RPBE predicts that a SbTe(0001) slab (#164) has an adsorption energy of OH by RPBE of 1.34 eV. RPBE predicts that intermetallic YCoGa5 (#123) has an adsorption energy of OH by RPBE of -0.86 eV.